DFT results

Calculations on the 197Au Mössbauer spectrum of CaAu2F8 in Pnnm with r2SCAN yield a quadrupole splitting ΔEQ of Au of -2.10 mm/s, an EFG tensor eigenvalue Vzz for Au of -19.5 ×10²¹ V/m² and a gold electric field gradient (EFG) asymmetry parameter of 0.29.
Calculations on the 193Ir nuclear gamma resonance (NGR) spectrum of Ag1 H6 Ir1 Na2 in P-3m1, No. 164 with r2SCAN yield a quadrupole splitting ΔEQ of Ir of 1.87 mm/s, an EFG tensor eigenvalue Vzz for Ir of 12.1 ×10²¹ V/m² and an iridium electric field gradient (EFG) asymmetry parameter of 0.00.
With r²SCAN+rVV10, we obtain for the 197Au nuclear gamma resonance (NGR) spectrum of Au2 Ba3 Bi2 in C2/m, No. 12 a quadrupole splitting ΔEQ of Au of 3.96 mm/s, an EFG tensor eigenvalue Vzz for Au of 37.2 ×10²¹ V/m² and a gold electric field gradient (EFG) asymmetry parameter of 0.12.
With r²SCAN+rVV10, we obtain for the 193Ir nuclear gamma resonance (NGR) spectrum of Cl6 Ir1 Rb1 Sr1 in P312, No. 149 a quadrupole splitting ΔEQ of Ir of 0.01 mm/s, an EFG tensor eigenvalue Vzz for Ir of 0.049 ×10²¹ V/m² and an iridium electric field gradient (EFG) asymmetry parameter of 0.00.
With r2SCAN, we obtain for the 197Au nuclear gamma resonance (NGR) spectrum of Au2 Na1 in Fd-3m, No. 227 a quadrupole splitting ΔEQ of Au of -3.18 mm/s, an EFG tensor eigenvalue Vzz for Au of -30.0 ×10²¹ V/m² and a gold electric field gradient (EFG) asymmetry parameter of 0.00.
Calculations on the 197Au nuclear gamma resonance (NGR) spectrum of Au1 Sr3 Zn3 in C2/m, No. 12 with r2SCAN yield a quadrupole splitting ΔEQ of Au of 2.54 mm/s, an EFG tensor eigenvalue Vzz for Au of 23.8 ×10²¹ V/m² and a gold electric field gradient (EFG) asymmetry parameter of 0.15.
Calculations on the 197Au nuclear gamma resonance (NGR) spectrum of Ag1 Au2 Pd1 Sn6 in P21/c, No. 14 with r2SCAN yield a quadrupole splitting ΔEQ of Au of 1.23 mm/s, an EFG tensor eigenvalue Vzz for Au of 11.6 ×10²¹ V/m² and a gold electric field gradient (EFG) asymmetry parameter of 0.16.
Calculations on the 197Au nuclear gamma resonance (NGR) spectrum of Au2 Cu5 Pt1 in I4/mmm, No. 139 with r2SCAN yield a quadrupole splitting ΔEQ of Au of 1.04 mm/s, an EFG tensor eigenvalue Vzz for Au of 9.85 ×10²¹ V/m² and a gold electric field gradient (EFG) asymmetry parameter of 0.00.
With r2SCAN, we obtain for the 193Ir nuclear gamma resonance (NGR) spectrum of Ca1 Ir2 Ti1 in P4/mmm, No. 123 a quadrupole splitting ΔEQ of Ir of 2.11 mm/s, an EFG tensor eigenvalue Vzz for Ir of 13.7 ×10²¹ V/m² and an iridium electric field gradient (EFG) asymmetry parameter of 0.00.
Calculations on the 193Ir nuclear gamma resonance (NGR) spectrum of Ca2 Ge4 Ir1 Rh1 in Amm2, No. 38 with r2SCAN yield a quadrupole splitting ΔEQ of Ir of -2.05 mm/s, an EFG tensor eigenvalue Vzz for Ir of -12.6 ×10²¹ V/m² and an iridium electric field gradient (EFG) asymmetry parameter of 0.61.
Calculations on the 197Au nuclear gamma resonance (NGR) spectrum of Au2 Hg2 In1 La3 Pd1 in Amm2, No. 38 with r2SCAN yield a quadrupole splitting ΔEQ of Au of 3.19 mm/s, an EFG tensor eigenvalue Vzz for Au of 29.4 ×10²¹ V/m² and a gold electric field gradient (EFG) asymmetry parameter of 0.36.
With r2SCAN, we obtain for the 197Au nuclear gamma resonance (NGR) spectrum of Au2 Ga2 Gd1 Zr1 in P-6m2, No. 187 a quadrupole splitting ΔEQ of Au of 3.50 mm/s, an EFG tensor eigenvalue Vzz for Au of 33.0 ×10²¹ V/m² and a gold electric field gradient (EFG) asymmetry parameter of 0.00.
Calculations on the 193Ir nuclear gamma resonance (NGR) spectrum of Fe3 Ir2 Ni3 in Immm, No. 71 with r2SCAN yield a quadrupole splitting ΔEQ of Ir of 1.28 mm/s, an EFG tensor eigenvalue Vzz for Ir of 8.33 ×10²¹ V/m² and an iridium electric field gradient (EFG) asymmetry parameter of 0.02.
With r²SCAN+rVV10, we obtain for the 193Ir Mössbauer spectrum of BaIrAs in P213 a quadrupole splitting ΔEQ of Ir of 4.48 mm/s, an EFG tensor eigenvalue Vzz for Ir of 29.1 ×10²¹ V/m² and an iridium electric field gradient (EFG) asymmetry parameter of 0.00.
With r2SCAN, we obtain for the 197Au nuclear gamma resonance (NGR) spectrum of Au2 Ca1 Mg4 in P42/mnm, No. 136 a quadrupole splitting ΔEQ of Au of 1.44 mm/s, an EFG tensor eigenvalue Vzz for Au of 13.5 ×10²¹ V/m² and a gold electric field gradient (EFG) asymmetry parameter of 0.11.
With r2SCAN, we obtain for the 193Ir nuclear gamma resonance (NGR) spectrum of Ir2 Ta3 V3 in R32, No. 155 a quadrupole splitting ΔEQ of Ir of 0.07 mm/s, an EFG tensor eigenvalue Vzz for Ir of 0.44 ×10²¹ V/m² and an iridium electric field gradient (EFG) asymmetry parameter of 0.00.
With r2SCAN, we obtain for the 197Au Mössbauer spectrum of Cu5Au2Ga2 in P-1 a quadrupole splitting ΔEQ of Au of 1.39 mm/s, an EFG tensor eigenvalue Vzz for Au of 12.5 ×10²¹ V/m² and a gold electric field gradient (EFG) asymmetry parameter of 0.57.
With r2SCAN, we obtain for the 193Ir nuclear gamma resonance (NGR) spectrum of Ir1 Ta6 W5 in Immm, No. 71 a quadrupole splitting ΔEQ of Ir of 0.48 mm/s, an EFG tensor eigenvalue Vzz for Ir of 3.08 ×10²¹ V/m² and an iridium electric field gradient (EFG) asymmetry parameter of 0.08.
Calculations on the 197Au nuclear gamma resonance (NGR) spectrum of Al3 Au4 Cu1 in I4/mmm, No. 139 with r2SCAN yield a quadrupole splitting ΔEQ of Au of 0.70 mm/s, an EFG tensor eigenvalue Vzz for Au of 5.86 ×10²¹ V/m² and a gold electric field gradient (EFG) asymmetry parameter of 0.88.
With r2SCAN, we obtain for the 197Au Mössbauer spectrum of La2AuO4 in Cmce a quadrupole splitting ΔEQ of Au of 3.37 mm/s, an EFG tensor eigenvalue Vzz for Au of 31.8 ×10²¹ V/m² and a gold electric field gradient (EFG) asymmetry parameter of 0.01.
With r2SCAN, we obtain for the 197Au Mössbauer spectrum of Ca2AuGe3 in Fddd a quadrupole splitting ΔEQ of Au of 2.86 mm/s, an EFG tensor eigenvalue Vzz for Au of 27.0 ×10²¹ V/m² and a gold electric field gradient (EFG) asymmetry parameter of 0.01.
With r²SCAN+rVV10, we obtain for the 197Au nuclear gamma resonance (NGR) spectrum of Au1 Ba2 Pd3 Sb4 in P-4m2, No. 115 a quadrupole splitting ΔEQ of Au of -0.26 mm/s, an EFG tensor eigenvalue Vzz for Au of -2.49 ×10²¹ V/m² and a gold electric field gradient (EFG) asymmetry parameter of 0.00.
With r2SCAN, we obtain for the 193Ir nuclear gamma resonance (NGR) spectrum of Ag5 Ir1 Sc6 in Immm, No. 71 a quadrupole splitting ΔEQ of Ir of -0.95 mm/s, an EFG tensor eigenvalue Vzz for Ir of -6.12 ×10²¹ V/m² and an iridium electric field gradient (EFG) asymmetry parameter of 0.21.
With r2SCAN, we obtain for the 197Au nuclear gamma resonance (NGR) spectrum of Au1 Cu1 Pt1 in I4mm, No. 107 a quadrupole splitting ΔEQ of Au of 0.08 mm/s, an EFG tensor eigenvalue Vzz for Au of 0.73 ×10²¹ V/m² and a gold electric field gradient (EFG) asymmetry parameter of 0.00.